DFT results

Q: What does DFT (r2SCAN) give for the (210) surface of SrPtIn [Pnma]?
A: The surface formation energy is 0.7 J m-2.

Q: What does DFT (r2SCAN) give for the (10-11) surface of NaPO<sub>3</sub>NH<sub>3</sub> [P6<sub>3</sub>]?
A: The surface formation energy is 0.7 J m-2.